{"formula": "rhombohedral ZnMgO2", "sg": "R-3m, No. 166", "case": "biaxial ε∥ = -0.5%, (0001) plane", "xc": "PBE", "strain energy per atom [meV per atom]": 0.573, "half-trace of the in-plane stress tensor (compression negative) [GPa]": -1.949}
{"formula": "cubic SiGe7", "sg": "P-43m, No. 215", "case": "(111) in-plane biaxial strain of +1.6%, no out-of-plane cell relaxation", "xc": "Tersoff (force field)", "strain energy per atom [meV per atom]": 6.898, "half-trace of the in-plane stress tensor (compression negative) [GPa]": 2.994}
{"formula": "CrSi2-type Sn2Hf", "case": "biaxial ε∥ = +1.2%, (0001) plane", "xc": "PBE", "remark": "doubtful", "strain energy per atom [meV per atom]": 4.126}
{"formula": "SiSn", "sg": "C2/c", "case": "-1% biaxial strain in the (001) plane", "xc": "GFN1-xTB (tight binding)", "strain energy per atom [meV per atom]": 1.511, "half-trace of the in-plane stress tensor (compression negative) [GPa]": -0.891}
{"formula": "rhombohedral BiSb3Te6", "sg": "R3m, No. 160", "case": "biaxial ε∥ = +4.5%, (010) plane", "xc": "MACE-MPA-0+D3(BJ) (machine-learned potential)", "strain energy per atom [meV per atom]": 23.54, "half-trace of the in-plane stress tensor (compression negative) [GPa]": 2.281}
{"formula": "monoclinic NiPd3Ge2Si2", "sg": "Pm, No. 6", "case": "biaxial ε∥ = +2%, (001) plane", "xc": "MACE-MPA-0 (machine-learned potential)", "strain energy per atom [meV per atom]": 6.143, "half-trace of the in-plane stress tensor (compression negative) [GPa]": 3.212}
{"formula": "rhombohedral In3AlNSb3", "sg": "R3m, No. 160", "case": "biaxial ε∥ = +1.2%, (0001) plane", "xc": "PBEsol", "strain energy per atom [meV per atom]": 2.383, "half-trace of the in-plane stress tensor (compression negative) [GPa]": 1.141}
{"formula": "γ-GaSe", "case": "biaxial ε∥ = +1.6%, (0001) plane", "xc": "SevenNet-0+D3(BJ) (machine-learned potential)", "strain energy per atom [meV per atom]": 3.919, "half-trace of the in-plane stress tensor (compression negative) [GPa]": 1.527}